When MgBeWMoN4 (space group R3m) is calculated with r²SCAN, the theoretical density is 8.23 g/cm³, the decomposition energy ΔE_d (compound minus competing phases) is 51 meV atom⁻¹ and the E_coh per atom is 5.73 eV per atom.
We ran r²SCAN on Ti8Co2CuC8 (space group No. 67) and found that its mean atomic volume is 10 Å³/atom.